First-principles data

formula, case, method, remark, "activation energy of the defect's diffusivity at charge +1, 100 to 400 °C [eV]", "log₁₀(D₀ / cm² s⁻¹) for charge state +1, 100–400 °C"
interstitial hydrogen in amorphous indium gallium zinc oxide (In:Ga:Zn = 3:2:1), "174-atom supercell, sample 2", DD-PBE0 + transition-state theory with r2SCAN prefactors, "a learned potential made the glass; the activation energy is too high, to judge by measurements", 1.02, -1.8